Calculated properties

Compound; Symmetry; System; Functional; Remark; Substitutional energy [eV]
Ag2Bi2O2SSe; No. 99; Sn_{Bi} center (site 2 of 2), substitution level 1/8; HSE06+D3(BJ); doubtful: it includes the strain energy of another functional's geometry; 0.55
ordered Sn0.25Ge0.75S0.5Te0.5; No. 6; P_{S} center (5-fold site), substitution level 1/8; DFT (r2SCAN); -; 1.11
Ge11Si; C2; As substituting for Si, 1 in 4; DFT (r2SCAN); doubtful; 0.42
Y8Sb3Te4S; No. 166; Ge_{Sb} center, substitution level 1/6; DFT-PBEsol; -; 0.05
InGa5Sb6; P-4m2; Hg substituting for Ga (site 3 of 3), 1 in 10; DFT-PBEsol; -; 0.71
K2ScBiTe4; P2/m; As substituting for Te (next to 2 Bi, 3 K and 1 Sc), 1 in 16; r2SCAN+SOC; doubtful: it includes the strain energy of another functional's geometry; 1.51
Ru4FeAl3; No. 123; Mn_{Fe} center, substitution level 1/4; DFT-PBEsol; -; -0.39
PdNiGe; No. 129; Cd_{Ni} center, substitution level 1/8; DFT (r2SCAN); -; 2.52
TaNb2Al; No. 123; Mo_{Ta} center, substitution level 1/8; hybrid DFT (HSE06); -; 0.06
CaIrO3-type NaCoF3; -; O_{F} center (site 1 of 2), substitution level 1/18; DFT (r2SCAN); doubtful; 1.91
Ti12ZnGa3; No. 123; In_{Ga} center (site 2 of 2), substitution level 1/6; r2SCAN+SOC; doubtful: it includes the strain energy of another functional's geometry; 0.82
ordered Hg0.6Zn0.4Te; No. 8; Bi_{Te} center (site 4 of 5), substitution level 1/15; DFT (LDA); doubtful: it includes the strain energy of another functional's geometry; 1.33
ordered Zr0.5Ti0.5Te2; No. 10; S_{Te} center (next to 1 Ti and 2 Zr), substitution level 1/16; DFT (r2SCAN); doubtful: it includes the strain energy of another functional's geometry; -1.05
Sr2Cu3ZnSn4; No. 21; In_{Sn} center (site 1 of 3), substitution level 1/12; DFT (r2SCAN); -; 0.00
Zn7Se5Te2; No. 160; P_{Se} center (site 2 of 5), substitution level 1/15; DFT (r2SCAN); -; 1.74
2H-WTe2; -; Ca_{W} center, substitution level 1/8; r2SCAN-L; doubtful: it includes the strain energy of another functional's geometry; -0.12
Cu7Zn; No. 225; Au_{Zn} center, substitution level 1/4; hybrid DFT (HSE06); doubtful: it includes the strain energy of another functional's geometry; 0.02
TiPt3Te8; No. 164; Rh_{Pt} center (site 1 of 2), substitution level 1/12; DFT (r2SCAN); doubtful: it includes the strain energy of another functional's geometry; -0.31
YbAgBi; P63mc; Pb substituting for Bi, 1 in 12; MS-PBEl; doubtful: it includes the strain energy of another functional's geometry; 0.41
Pt5SnSb; No. 123; In_{Sb} center, substitution level 1/4; DFT (r2SCAN); -; -0.38
Fe6Co3Pt4Ni3; No. 65; Ir_{Co} center (next to 8 Fe and 4 Pt), substitution level 1/6; DFT (r2SCAN); -; 0.03
monoclinic Y2O3; No. 12; Ta_{Y} center (site 2 of 3), substitution level 1/18; OFR2; doubtful: it includes the strain energy of another functional's geometry; 4.96
SrAu4Sn; No. 216; K_{Sr} center, substitution level 1/4; MACE-MPA-0 (machine-learned potential); -; 1.61
wolframite InTaO4; No. 13; Ir_{Ta} center, substitution level 1/4; DFT (LDA); doubtful: it includes the strain energy of another functional's geometry; 8.83